Calculated properties

With r2SCAN on r2SCAN+rVV10 geometries, we obtain for 180° domain wall on (100) in ferroelectric orthorhombic Pca2_1 HfO2 with W substituted for Hf at the wall (tetragonal motif maintained across the boundary, polar layers not offset, defect with charge +2 at (0, 0, 0) in the paraelectric parent cell, 51 Å² of boundary per defect, boundary motion via O ions shifting inside their own cation tetrahedra) (remark: not checked against measurements; depends on the cell's width) a pristine-wall migration barrier for the same area of wall of 0.321 eV. With r2SCAN on r2SCAN+rVV10 geometries, we obtain for Al-doped Pca21 HfO2 (Al_Hf + V_O pair at a head-to-tail 90° DW, wall plane (011)) (a twin that exchanges b and c, by the operation (a,c,b), charge +1, defect at (0.5, 0, 0.5) and (0.25, -0.25, 0.75) of the non-polar parent's cell, 3-fold O site, one defect per 74 Å² of wall, wall moving with oxygen staying in its cation tetrahedron) (remark: not checked against measurements) a pristine-wall migration barrier for the same area of wall of 0.064 eV. Calculations on 180° domain wall on (010) in ferroelectric orthorhombic Pca2_1 Hf0.5Zr0.5O2 with Fe substituted for Hf at the wall (wall: locally Pbca with tetragonal pattern reversed and polar layers in register, cation order: alternating planes along c, charge: -1, defect position: (0, 0, 0) in nonpolar parent cell, wall area per defect: 53 Å², wall motion: O crosses cation plane) with r2SCAN+rVV10 (remark: not checked against measurements) yield a pristine-wall migration barrier for the same area of wall of 0.743 eV. Calculations on Ba in place of Al at the 180° domain wall on (11-20) in wurtzite AlN (the armchair inversion boundary, charge -1, one defect per 107 Å² of wall, wall moving held flat) with PBEsol on r2SCAN+rVV10 geometries (remark: not checked against measurements) yield a pristine-wall migration barrier for the same area of wall of 1.873 eV. With PBEsol on r2SCAN+rVV10 geometries, we obtain for Ta in place of Hf at the 180° domain wall on (100) in polar orthorhombic (Pca21) HfO2 (with the tetragonal pattern reversed and the polar layers in register, charge +1, defect at (0, 0, 0) of the non-polar parent's cell, one defect per 51 Å² of wall, wall moving with oxygen crossing the cation plane) (remark: not checked against measurements) a pristine-wall migration barrier for the same area of wall of 0.103 eV. With r2SCAN+rVV10, we obtain for N in place of O at the 180° domain wall on (21-30) in wurtzite ZnO (an IDB* with a kink every 2½ cells, whose step moves those kinks, charge -1, one defect per 89 Å² of wall) (remark: not checked against measurements) a pristine-wall migration barrier for the same area of wall of 0.491 eV. Calculations on a vacant O site at the 180° domain wall lying in the (010) plane of the polar o-phase (Pca2₁) of HfO2 (unflipped tetragonal distortion, zero polar-layer shift across the wall, q = +1, defect at x = 0.25, y = 0.25, z = 0.25 of the nonpolar parent cell, 4-fold O site, areal density 1/(53 Å²) on the wall, wall migration with oxygen remaining in the same tetrahedral hole) with PBEsol on r2SCAN+rVV10 geometries (remark: not checked against measurements) yield a pristine-wall migration barrier for the same area of wall of 0.234 eV. With LDA on r2SCAN+rVV10 geometries, we obtain for yttrium replacing hafnium paired with a vacancy of oxygen at the 180-degree domain wall on (100) in polar orthorhombic (Pca21) HfO2 (tetragonal-reversed, polar-in-register wall, charge +1, positions (0, 0, 0) and (-0.25, -0.25, -0.25) of the non-polar parent unit cell, 3-fold coordinated O, one defect every 51 Å² of wall, wall advancing by O crossing the cation plane) (remark: not checked against measurements) a pristine-wall migration barrier for the same area of wall of 0.124 eV.